Within DFT-r2SCAN, CuMnLaC [P4/nmm] is found to have an absorption of a small sphere in water (400 to 700 nm) of 16 μm²/μm³ and an absorption of a small sphere in water (700 to 1350 nm) of 4.4 μm²/μm³.

Within DFT-r2SCAN, L10 CuNi is found to have an absorption of a small sphere in water (400 to 700 nm) of 18 μm²/μm³ and an absorption of a small sphere in water (700 to 1350 nm) of 4.8 μm²/μm³.

Within DFT-r2SCAN, Cu2MgY3 [P4/mmm] is found to have an absorption of a small sphere in water (400 to 700 nm) of 30 μm²/μm³ and an absorption of a small sphere in water (700 to 1350 nm) of 6.8 μm²/μm³.

Within DFT-r2SCAN, Sc6IrCu5 [Cmmm] is found to have an absorption of a small sphere in water (400 to 700 nm) of 24 μm²/μm³ and an absorption of a small sphere in water (700 to 1350 nm) of 9.1 μm²/μm³.

Y2Pt8Sb [Amm2] was studied in DFT-r2SCAN, where its absorption of a small sphere in water (400 to 700 nm) equals 17 μm²/μm³ and its absorption of a small sphere in water (700 to 1350 nm) equals 4.0 μm²/μm³.

Within r²SCAN+rVV10, Zn2Ag2Ba3Sb4 [P-3m1] is found to have an absorption of a small sphere in water (400 to 700 nm) of 12 μm²/μm³ and an absorption of a small sphere in water (700 to 1350 nm) of 0.76 μm²/μm³.

Yb2Ni12P7 [P-6] was studied in DFT-r2SCAN, where its absorption of a small sphere in water (400 to 700 nm) equals 20 μm²/μm³ and its absorption of a small sphere in water (700 to 1350 nm) equals 6.3 μm²/μm³.

TaHfCa2N4 [P2/m] was studied in DFT-r2SCAN, where its absorption of a small sphere in water (400 to 700 nm) equals 4.0 μm²/μm³ and its absorption of a small sphere in water (700 to 1350 nm) equals 28 μm²/μm³.

GaAg2Mg [Fm-3m] was studied in DFT-r2SCAN, where its absorption of a small sphere in water (400 to 700 nm) equals 10 μm²/μm³ and its absorption of a small sphere in water (700 to 1350 nm) equals 7.5 μm²/μm³.

Cu2MgSr [Pmmn] was studied in DFT-r2SCAN, where its absorption of a small sphere in water (400 to 700 nm) equals 37 μm²/μm³ and its absorption of a small sphere in water (700 to 1350 nm) equals 3.7 μm²/μm³.

Within DFT-r2SCAN, Zn5Cu4Ni [P4/mmm] is found to have an absorption of a small sphere in water (400 to 700 nm) of 28 μm²/μm³ and an absorption of a small sphere in water (700 to 1350 nm) of 1.4 μm²/μm³.

Ga3Pd4Ba2Si [P-4m2] was studied in DFT-r2SCAN, where its absorption of a small sphere in water (400 to 700 nm) equals 32 μm²/μm³ and its absorption of a small sphere in water (700 to 1350 nm) equals 4.4 μm²/μm³.

Zn3AuIrNiZr3 [P-6] was studied in DFT-r2SCAN, where its absorption of a small sphere in water (400 to 700 nm) equals 14 μm²/μm³ and its absorption of a small sphere in water (700 to 1350 nm) equals 5.4 μm²/μm³.

Within DFT-r2SCAN, Al2Cr [Cmcm] is found to have an absorption of a small sphere in water (400 to 700 nm) of 12 μm²/μm³ and an absorption of a small sphere in water (700 to 1350 nm) of 4.5 μm²/μm³.

YMgPt4Ga2 [R-3m] was studied in DFT-r2SCAN, where its absorption of a small sphere in water (400 to 700 nm) equals 24 μm²/μm³ and its absorption of a small sphere in water (700 to 1350 nm) equals 3.6 μm²/μm³.

Sb2Se [P-3m1] was studied in r²SCAN+rVV10, where its absorption of a small sphere in water (400 to 700 nm) equals 7.9 μm²/μm³ and its absorption of a small sphere in water (700 to 1350 nm) equals 2.4 μm²/μm³.